First-principles data

Crystal; Space group; System; Theory; Remark; Formation energy [eV]
monoclinic Ga7PAs5Sb; No. 8; neutral Sb interstitial, pure-element reservoirs, 42-atom supercell; DFT-LDA; doubtful: it includes the strain energy of another functional's geometry; 3.24